Simulation summary

Fe8O9 in P1
functional: r2SCAN+U
largest atomic moment: 3.91 μB
magnetisation: 0.00 T
lead of parallel spins over the best other order: -63 meV per magnetic atom